- a single W adatom on Ru(0001) under 1.5% of biaxial tension: r²SCAN+rVV10 nearest-neighbour distance to Ru at the saddle point for the most facile hop 2.26 Å, zTS − z_top(clean) for the lowest-barrier hop 1.64 Å, net Bader charge at the saddle point of the lowest-energy hopping path 0.47 e, absolute Hirshfeld spin moment of the adatom at the saddle point of the easiest hop 0.00 μB